Formula & Case & Functional & Remark & Energy of the transition state less that on the clean surface, both relative to the gas [eV] \\
\hline
splitting of surface-bound CH$_{2}$C into adsorbed CHC and one hydrogen adatom on the aluminum-terminated (110) face of Al$_{3}$Ti precovered with 10.7 carbon atoms per square nanometer & 1.4 nm² cell & r2SCAN+rVV10//rev-vdW-DF2 & the same calculation in rev-vdW-DF2 missed its lab check on clean surfaces' barriers; the layer has a lower arrangement that the search missed; the surface itself rearranges; counts from the reactant's rearranged layer; may include a further rebuilding of the surface & -1.49 \\
CH$_{3}$CH$_{2}$I* → C$_{2}$H$_{5}$* + I* step on the (111) facet of Ir precovered with 1.9 hfac per nm² & 1.61 nm² cell, hfac: hexafluoroacetylacetonate & rev-vdW-DF2 & this method missed its lab check on clean surfaces' barriers; the clean surface's cell may differ in width; further bonds break past the saddle & 0.04 \\